compound  space group  theory  result
Be2GeSiP4  I-4  DFT (r2SCAN)  electron mass (in the ab plane) 0.34 m_e; electron mass (along c) 0.45 m_e
Ba2Cu2Te2S  C2/m  r²SCAN+rVV10  electron mass (along b) 0.31 m_e; electron mass (at 4° from c) 0.50 m_e; electron mass (at 4° from the normal to the bc plane) 2.5 m_e